* KPtPS$_4$ in I4/mcm, no. 140: r²SCAN+rVV10 volume per atom 26.4 Å³ per atom